Calculated properties

crystal, system, theory, remark, heat of reaction at 298 K (ΔH) [eV]
reaction Rh(acac)3(g) + 3/2 CH3OH(g) → Rh(s) + 3 Hacac(g) + 3/2 HCHO(g), "Hacac: acetylacetone (enol), acac: acetylacetonate", ωB97M-V with measured sublimation enthalpies, this method missed its lab check, 0.32
reaction IrF6(g) + 2 NH3(g) → Ir(s) + N2(g) + 6 HF(g), -, ωB97M-V with measured sublimation enthalpies, this method missed its lab check, -6.31
the reaction 4 Zn(C2H5)2(g) + 2 MoOCl3(g) → Mo(s) + MoO2Cl2(g) + 4 Zn(C2H5)Cl(g) + 4 C2H4(g) + 2 H2(g), -, ωB97M(2) with measured sublimation enthalpies, the same calculation in ωB97M-V missed its lab check, -1.29
the reaction Ru(Me-amd)2(CO)2(g) + 2 H2O(g) → Ru(s) + 2 CH3NC(CH3)NCH2(g) + 2 CO2(g) + 3 H2(g), "Me-amd: N,N'-dimethylacetamidinate", ωB97M-V with measured sublimation enthalpies, this method missed its lab check, 2.29